First-principles data

According to r2SCAN on HSE06 geometries, Sc on Si's site in 3C-SiC (F-43m) (3C polytype, charge 0, spin 1/2, about C3v symmetry, nucleus: Sc with 4 C at 2.10 to 2.17 Å, part of the defect, 2.17 Å from the atom with the most spin) has a Voronoi atomic spin population ρ of 0.112 electrons.
At the ωB97M-V/C-PCM//B3LYP-D4 level, water-induced Si–H scission in the Si model cluster Si(SiH3)3-H under aqueous conditions (6 further explicit waters, in pure water, direct path with no adduct) (remark: this method missed its lab check) shows a ΔG‡ at 25 °C (maximum rise in G from the reactants or any prior minimum) of 155.6 kJ/mol and a lg(k/s⁻¹) per bond from Eyring theory in pure H2O at 25 °C of -14.5.
According to binary-encounter-Bethe (BEB) theory on G0W0 levels//ωB97X-D3(BJ), gaseous Sr(OH) (name: hydroxostrontium) (remark: not checked against measurements) has a total electron-impact ionization cross section at 8 eV of 2.07 Å², a total electron-impact ionization cross section at 10 eV of 3.13 Å², a total electron-impact ionization cross section at 12 eV of 4.16 Å², a total electron-impact ionization cross section at 15 eV of 5.27 Å², a total electron-impact ionization cross section at 20 eV of 6.48 Å² and a total electron-impact ionization cross section at 30 eV of 7.44 Å².
At the r2SCAN meta-GGA level, near-interface C_O plus H in an a-Al2O3/a-InGa3Zn2O8 stack (5.9 Å into the amorphous InGa3Zn2O8 from interface 1) (remark: one site in one model; one charge is only metastable; the glass itself may hold the carrier; the passivant doesn't stay bonded at the defect; includes a wider rearrangement of the stack; an unsure charge correction; its depth differs with its charge; the same calculation in HSE06 missed its lab check) shows a thermodynamic charge-state transition energy (+7/+5) measured from the valence band top of amorphous InGa3Zn2O8 of 2.11 eV.
According to harmonic transition-state theory on r2SCAN+rVV10//rev-vdW-DF2, the reaction Al(EtCp)(CH3)2* → Al(CH3)2* + (EtCp)* on Al-terminated NiAl(100) (remark: the same calculation in rev-vdW-DF2 missed its lab check on barriers; no saddle, as the path falls straight to the products) has a log10(k_rev/s⁻¹) at 300 °C, per site at unit coverages of 5.6 and a log10 of the reactive sticking coefficient at 300 °C of 0.0.
At the rev-vdW-DF2 level, P (Cmce) (black-phosphorus-type structure, axes a < c < b, in tension along [010], other stresses relaxed) (remark: past the first instability in r2SCAN+rVV10) shows a true stress at 17.5% tensile strain of 2.31 GPa.
At the B3LYP-D4/C-PCM level, TS1 for Si–O bond cleavage in SiF3-OSi(OH)3 (SiO2 cluster model) by aqueous HF2⁻ (2 further explicit waters, etchant at 1 mol/L, associative path; at this point: Si-F forms) (remark: the vibrations don't confirm a saddle) shows a length of the Si–O bond to the leaving group of 1.580 Å, a modulus of the imaginary frequency ω_i of 25 cm-1, a bond-forming Si–F distance of 2.620 Å and a ∠(incoming group···central atom–leaving group) of 80 degrees.
According to r2SCAN meta-GGA, the H–H complex (H(i)–H(i)) in zinc-blende AlAs (F-43m) (charge 0) (remark: such values missed their lab check; one k-point can split like atoms by about 0.3 eV) has an initial-state chemical shift of the As 3d binding energy with respect to the defect-free host, averaged over 2 atoms located 2.8 Å from the center of the defect of 0.05 eV and an initial-state chemical shift of the As 3d binding energy with respect to the defect-free host, averaged over 4 atoms located 2.9 Å from the center of the defect of -0.03 eV.
At the r2SCAN-D4//ωB97X-D3(BJ) level, the reactant-side complex along the gas-phase abstraction path from ScBr3 + CH3 to ScBr2 + CH3Br (doublet) (remark: not checked against measurements) shows an enthalpy relative to the separated reactants at 298 K of -55.4 kJ/mol.
According to DFT (PBEsol), the band of the antisymmetric N-H stretch of weakly hydrogen-bonded NH2 bonded to Si (the lower in wavenumber of 2 such; 2 modes per cell) at the reacting site after the step N-H* + HfI4 → N-HfI3* + HI on β-Si3N4(0001) covered with NH2 (6.0 nm⁻²) and NH (6.0 nm⁻²) (1.5 nm² cell) (remark: not checked against measurements; the product may have lower forms) has an absolute IR intensity A per cell (E-field perpendicular to the surface) of 0.3 km/mol.
At the LDA on r2SCAN+rVV10 geometries level, a shorted capacitor of polar (Pca21) Hf0.5Zr0.5O2 (001) on Ti-ended TiN(111) and under W(110) (8 cation planes thick, ordered alloy, rock-salt TiN and bcc W strained to fit the film, abrupt single-domain model, polarization counted from cubic fluorite, polarized away from the top interface) (remark: the same calculation in HSE06 missed its lab check; the film became distorted at an interface) shows an electron Schottky barrier height with polarization pointing toward the interface of 0.29 eV.
According to r2SCAN meta-GGA, Mn on Ge's site in rutile GeO2 (P42/mnm) (net spin 3 μB at charge 0 and 4 μB at charge -1) (remark: a lower electronic state was found; such values missed their lab check) has a relaxation energy in charge state 0, from the equilibrium geometry of charge state -1 of 1.01 eV, a Huang–Rhys S of the final charge state 0 after a vertical transition at the geometry of charge state -1 of 14, a ħΩ (charge 0, 0/-1 configuration coordinate) of 66 meV, a relaxation energy in charge state -1, from the equilibrium geometry of charge state 0 of 1.02 eV, a Huang–Rhys S of the final charge state -1 after a vertical transition at the geometry of charge state 0 of 14 and a ħΩ (charge -1, 0/-1 configuration coordinate) of 66 meV.